First-principles data

Formula, Symmetry, Case, Method, Remark, Result
orthorhombic HfO₂, Pca2₁, "substitutional carbon impurity at the oxygen site, 4-coordinate O site, mean O–Hf bond length 2.18 Å, spin-only moments 0 μB (charge +6) and 1 μB (charge +5), charge +6 in a higher-lying local minimum", HISS, it has rearranged away from the named sites; one charge is never the lowest (negative U); an unsure charge correction; a lower structure may be missing; such values missed their lab check, vertical emission energy for radiative electron capture at charge state +6 2.35 eV; optical ionization energy (vertical) for electron detrapping from charge +5 6.94 eV; vertical photoionisation energy for hole release from charge state +6 4.62 eV
the reactant complex of the gas-phase ligand exchange Hf(N(CH3)2)3Cp + Al(CH3)3 → Hf(N(CH3)2)2(CH3)Cp + Al(N(CH3)2)(CH3)2, -, singlet, ωB97X-D3(BJ), -, "S_rel (298 K, 1 bar, separated reactants as zero) -228.2 J/(mol K); sum of Hirshfeld atomic charges Σq over the fragment from reactant 1 0.35 e"
orthorhombic TiSi₂, Fddd, "freestanding 1.24 nm thick membrane with (010) surface orientation, made, a < b < c setting, 18 layers of atoms, top and bottom cleaved 0.72 Å beyond the next Ti layer to expose Si, top covered with an ordered array of 4.9 O adatoms per nm²", DFT (r2SCAN), -, geometry-optimised interlayer separation (layers 1 and 2 from the top) 0.597 angstrom; geometry-optimised interlayer separation (layers 2 and 3 from the top) 0.816 angstrom; geometry-optimised interlayer separation (layers 3 and 4 from the top) 0.593 angstrom
hydroxylated (0001) surface of wurtzite ZnO with 5.6 bridging OH groups per nm², -, "C atom (in C5H13InNO; bonded to 2 H, C and In) of the adsorbed product of the step O-InMe(dmp)* + H2O → O-In(OH)(dmp)* + CH4 (earlier: InMe2(dmp) binds at O-H and loses Me as CH4; dmp = 3-dimethylaminopropyl), adsorbed at an areal density of 0.92/nm²", r²SCAN ΔSCF on r²SCAN+rVV10 geometries, not checked against measurements; the slab has an unscreened polarization field; the product may have lower forms, "core-level C 1s binding-energy shift (relative to C bonded to 2 H, C and In in gaseous InMe2(dmp)) -1.42 eV; initial-state part of the C 1s shift (relative to C bonded to 2 H, C and In in gaseous InMe2(dmp)) -0.39 eV; final-state (screening) part of the C 1s shift (relative to C bonded to 2 H, C and In in gaseous InMe2(dmp)) -1.03 eV"